DFT results

| Crystal | Symmetry | Theory | g(E$_F$) [per eV per atom] |
|---|---|---|---|
| STe$_2$Zr$_8$ | C2/m | r²SCAN | 0.62 |
| CoMo$_2$Ni | Pmm2 | r²SCAN | 0.68 |